With r2SCAN+rVV10, we obtain for Ge2Sb4Se3Te5 (Cm) a cell parameter a of 7.189 Å, a cell parameter along the b axis of 4.151 Å and a length of lattice vector c of 27.42 Å.

With GGA-PBEsol, we obtain for the NbMoCo4 (10-10) surface (P-3m1, no. 164) (film thickness 4.0 Å) an E_surf of 3.01 J m-2.

With r²SCAN, we obtain for a neutral vacant phosphorus site (Va_P) (site 3 of 3) in In4P3Sb (R3m, no. 160) (32-atom supercell) a mean radial displacement of the defect's first coordination shell (positive outward) of -0.334 Å and a largest displacement magnitude among host-lattice atoms of 1.243 Å.

Calculations on tellurium on the aluminum site (Te_Al) in calcium titanate-type MgAl2O4 (sublattice concentration 1/12) with HSE yield a calculated largest spacing between adjacent energy levels near the Fermi level of 1.983 eV, a calculated HOMO-LUMO gap of 1.983 eV and a net spin magnetic moment per cell of 1 Bohr magnetons.

Calculations on Fe4Al3Si (P4/mmm, no. 123) with TM yield a density of electronic states g(E) within roughly 0.2 eV on either side of the Fermi level of 0.908 states/eV per atom, a DOS spin polarization near EF of -60.52 % and a largest local spin magnetic moment μ_spin of 0.708 Bohr magnetons.

Calculations on a neutral vacant molybdenum site (Va_Mo) (next to 6 S) in Mo3S3Se2Te (P3m1, no. 156) (36-atom supercell) with rVV10 (remark: doubtful: the moment doesn't fit the electron count, so bands are partly filled on this k-mesh) yield a net spin magnetic moment per cell of 1.731 Bohr magnetons and a largest local spin magnetic moment μ_spin of 0.269 Bohr magnetons.

With HISS, we obtain for the Sr2MgBi2 (110) surface (Cmc2_1, no. 36) (film thickness 14.1 Å) a calculated lowest direct bandgap of 0.995 eV.

Calculations on SiO2 (Pmma, no. 51) with HISS yield a calculated largest spacing between adjacent energy levels near the Fermi level of 8.146 eV and a calculated HOMO-LUMO gap of 8.146 eV. In experiments on SiO2 (quartz, P3121), the band gap is 9.3 eV (single crystal, 298 K, indirect).

Calculations on the Ti2W (110) surface (I4/mmm, no. 139) (film thickness 9.0 Å) with optB88-vdW (remark: doubtful: it includes the strain energy of another functional's geometry) yield an E_surf of 2.20 J m-2.

With PBE0, we obtain for rutile HfO2 (P42/mnm) an elastic constant C44 of 110.5 GPa and a Poisson's ratio (Voigt–Reuss–Hill average) of 0.291. In the lab, HfO2 (phase not stated) shows a Poisson's ratio of 0.25 (bulk value).

Calculations on the Y3RuAl3Sn2 (10-10) surface (P-62m, no. 189) (film thickness 6.2 Å) with HSE yield a density of electronic states g(E) within roughly 0.2 eV on either side of the Fermi level of 0.587 states/eV per atom.

Calculations on Ge substituting for Ga in NaGaTe2 (I-42d) (1 in 8) with EV93 yield a net spin magnetic moment per cell of 0.996 Bohr magnetons and a largest local spin magnetic moment μ_spin of 0.138 Bohr magnetons.